DFT results

Crystal & Case & Functional & Shortest bond from adsorbate Ir to surface Ir [Å] & Longest Ir-C bond length within the adsorbate [Å] & Longest C-C bond length within the adsorbate [Å] \\
\hline
Ir(MeCp) adsorbed on Ir(111) precovered with 5.0 O per nm² & 1.61 nm² cell & rev-vdW-DF2 & 2.55 & 2.23 & 1.49 \\